DFT results

When Hf3Ru4Sb (R-3m) is calculated with r2SCAN, the permittivity at 633 nm (ε1) is 14 and the permittivity at 633 nm (ε2) is 27.